tetragonal VW3Cr2 (P4/mmm, tetragonal); r2SCAN; shear modulus μ: 120 GPa; modulus of elasticity in tension: 317 GPa; Poisson ratio: 0.32; ρ: 14.1 g/cm3; bulk modulus (K): 286 GPa; universal anisotropy: 0.23
monoclinic Cs2NpSnS4 (P2/m, monoclinic); HSE06; calculated VBM–CBM gap: 1.28 eV
orthorhombic Pt5Cu6Zn (Immm, orthorhombic); r2SCAN; ⟨q_Bader⟩(Pt): -0.50 e; ⟨q_Bader⟩(Cu): 0.33 e; ⟨q_Bader⟩(Zn): 0.52 e
trigonal Li2AmBr6 (P-31m, trigonal); r²SCAN+rVV10; hole effective mass in the ab plane: 1.5 m0; hole effective mass along the c axis: 5.8 m0
monoclinic Nb6CP2 (P21/c, monoclinic); r2SCAN; ⟨q_Bader⟩(Nb): 0.88 e; ⟨q_Bader⟩(C): -1.80 e; ⟨q_Bader⟩(P): -1.74 e
orthorhombic Zr2AuAl (Pmmm, orthorhombic); r2SCAN; absorption cross section per unit volume of a small sphere in water from 400 to 700 nm: 16 μm²/μm³; absorption cross section per unit volume of a small sphere in water from 700 to 1350 nm: 5.9 μm²/μm³
monoclinic Nb2CoP (P21/m, monoclinic); r2SCAN; shortest Co–P distance: 2.22 Å; shortest Nb–Co distance: 2.56 Å; shortest Nb–P distance: 2.59 Å
orthorhombic Pd3Ag4 (Immm, orthorhombic); r2SCAN; electronic DOS at the Fermi energy: 0.36 per eV per atom
triclinic Li2PaPuCl8 (P-1, triclinic); r²SCAN+U; plasma energy ħω_p: 0.45 eV; root-mean-square Fermi velocity: 0.99 ×10⁵ m/s; product of electrical resistivity ρ and carrier mean free path λ: 275 ×10⁻¹⁶ Ω m²; ħω_p,min: 0.03 eV; largest principal value of ω_p: 0.77 eV; ρ_0λ along the best axis: 93.1 ×10⁻¹⁶ Ω m²
TaNbMo2 (P4/mmm); r2SCAN; electronic DOS at the Fermi energy: 0.55 per eV per atom
orthorhombic CoRhPd (Cmcm, orthorhombic); r2SCAN; mean atoms-in-molecules (AIM) basin volume for Co: 10.1 Å3; mean atoms-in-molecules (AIM) basin volume for Rh: 15.1 Å3; mean atoms-in-molecules (AIM) basin volume for Pd: 15.1 Å3
monoclinic K3LiPa2S6 (C2/m, monoclinic); r²SCAN+rVV10; mean atoms-in-molecules (AIM) basin volume for K: 20.9 Å3; mean atoms-in-molecules (AIM) basin volume for Li: 4.4 Å3; mean atoms-in-molecules (AIM) basin volume for Pa: 20.4 Å3; mean atoms-in-molecules (AIM) basin volume for S: 34.2 Å3
tetragonal CaLa2Zn2 (P4/mbm, tetragonal); r2SCAN; shear modulus μ: 15.5 GPa; modulus of elasticity in tension: 40.8 GPa; Poisson ratio: 0.32; ρ: 5.07 g/cm3; bulk modulus (K): 36.9 GPa; universal anisotropy: 0.24
orthorhombic Ca2Rh4Sn3 (Cmce, orthorhombic); r2SCAN; PDOS(E_F) of calcium 3d orbitals per eV per atom of Ca: 0.18; PDOS(E_F) of rhodium 4d orbitals per eV per atom of Rh: 0.43; PDOS(E_F) of tin 5s orbitals per eV per atom of Sn: 0.054; PDOS(E_F) of tin 5p orbitals per eV per atom of Sn: 0.31
CuSeO4 (C2221); r2SCAN; B/G ratio: 1.21; P-wave velocity V_P: 3.72 km s⁻¹; speed of sound (transverse waves): 2.33 km s⁻¹; Debye velocity: 2.57 km s⁻¹; Debye temperature (Θ_D): 318 K; κ_min: 0.80 W/mK
K2CdBe2S4 (C2/m); r2SCAN; main component V_zz of the EFG tensor at K: -1.21 ×10²¹ V/m²; EFG asymmetry parameter η at the K site: 0.57; magnitude of C_Q(K): 1.77 MHz; maximum potassium nuclear quadrupole resonance (NQR) frequency: 0.930 MHz; main component V_zz of the EFG tensor at Cd: 18.8 ×10²¹ V/m²; EFG asymmetry parameter η at the Cd site: 0.05
cubic Sc2Co21B6 (Fm-3m, cubic); r2SCAN; E_form: -0.19 eV atom⁻¹
Cu4ZnGe (Cmcm); r2SCAN; average volume per atom: 13.2 Å3/atom
hexagonal Zr3Rh2Ga4 (P-6, hexagonal); r2SCAN; average volume per atom: 17.2 Å3/atom
C6H10CuN2O6S (P-1); HSE06; calculated VBM–CBM gap: 3.59 eV
LiGeTaO5 (P21/c); r2SCAN; electron effective mass m_n* (density of states): 2.5 m0; conduction band effective density of states N_c at 300 K: 9.9e+19 per cm³; energy separation to the next conduction band: 0.00 eV; valence-band hole effective mass: 3.4 m0; hole density-of-states effective mass: 7.6 m0; effective density of states at the valence band edge at 300 K: 5.3e+20 per cm³
tetragonal Ba2Pd4PtSn3 (P-4m2, tetragonal); r2SCAN; imaginary part of the interband dielectric function at 3 eV: 6.3; imaginary part of the interband dielectric function at 5 eV: 5.3
tetragonal Sc2Rh5ZnSi2 (P4/mbm, tetragonal); r2SCAN; n(Sc 3d) per atom summed over filled states: 1.7; occupied Sc 3d band centre relative to E_F: -2.84 eV; n(Rh 4d) per atom summed over filled states: 8.5; occupied Rh 4d band centre relative to E_F: -3.10 eV; n(Zn 3d) per atom summed over filled states: 10; occupied Zn 3d band centre relative to E_F: -7.15 eV
Cs2KAs (P63/mmc); r²SCAN+rVV10; E_hull: 0.0 meV/atom; cohesive energy of the solid: 1.86 eV atom⁻¹; ρ: 3.68 g/cm3